methylated a-SiO$_{2}$ representing SiOCH, with surface densities of 2.8 nm⁻² for Si-CH$_{3}$ and 1.4 nm⁻² for OH, reaction O-H* + SiMe(NMe2)3 → O-SiMe(NMe2)2* + HNMe2 (SiMe(NMe2)3 = tris(dimethylamino)(methyl)silane), 1.45 nm² cell, gas at 10 Pa by transition-state theory on optB88-vdW//r²SCAN+rVV10 (remark: r2SCAN+rVV10 missed its lab check on sticking probabilities; one patch of a glass that a learned potential made; the slab may have a lower form) -> log10 of the net rate per site in s⁻¹ at 150 °C, ignoring competing reactions 0.9, log10 of the net rate per site in s⁻¹ at 250 °C, ignoring competing reactions 0.0, log10 of the net rate per site in s⁻¹ at 350 °C, ignoring competing reactions -0.6, log10 of the net rate per site in s⁻¹ at 450 °C, ignoring competing reactions -1.0